Calculated properties

| Compound | System | Functional | Remark | Encounter complex energy relative to the infinitely separated molecule and glass [eV] |
|---|---|---|---|---|
| p-OSG (SiCOH) with 2 CH3 per 3 Si (cell composition Si27C18O45H54) | reaction Si-O + HBr → Si-Br + H-O of one molecule with one Si-O bond, scission of a representative 1.61 Å bond, with 4 O around the attacked silicon and 2 Si subtending 143° at the leaving oxygen | r2SCAN+rVV10 | not checked against measurements; the glass is a bond-switching model | -0.39 |
| amorphous SiCN:H dielectric whose H atomic fraction is 39% (represented by Si36N22C28H54) | reaction Si-C + H2O → Si-OH + H-C of one molecule with one Si-C bond, attack on Si bonded to 2 N and 2 C, cleaving one 1.92 Å bond to C that carries 1 H and 3 Si, at 93°, 102° and 146° to that bond, site chosen for low TS energy | PBE0-D3(BJ) on r2SCAN+rVV10 geometries | not checked against measurements; the glass is a bond-switching model | -0.38 |